{"compound": "low-density amorphous InGaZnO₄ (5.53 g/cm³)", "system": "O atom (bonded to 1 Ga and 2 Zn; 2.49 Å from the defect) at an O vacancy holding two H (charge 0; as two H on metals; the missing O was bonded to 2 In and 2 Zn; nearest metals In at 2.0 Å, Zn at 2.2 Å, In at 2.3 Å, Zn at 2.5 Å and Zn at 3.5 Å)", "method": "LAK on r2SCAN geometries", "remark": "such values missed their lab check; a learned potential made the glass", "¹⁷O quadrupolar coupling constant C_Q [MHz]": 4.97}